Computed values

slab of Si(111) whose top-layer atoms are each capped with one H, etch step (*Si)2SiBr2 → the surface without it + SiBr2(g) (SiBr2 leaving; once the site has reacted with 1 HBr), 1.15 nm² supercell / HSE06-D3(BJ)//r²SCAN+rVV10 (remark: its k-points omit Γ, so the gap may be too wide) / calculated gap of the thin slab with its surface states (before the step) 1.91 eV / highest occupied level of the slab (before the step, relative to vacuum) -5.64 eV / lowest unoccupied level of the slab (before the step, relative to vacuum) -3.73 eV / calculated gap of the thin slab with its surface states (after the step, with any gaseous product gone) 1.09 eV / highest occupied level of the slab (after the step, with any gaseous product gone, relative to vacuum) -5.20 eV / lowest unoccupied level of the slab (after the step, with any gaseous product gone, relative to vacuum) -4.11 eV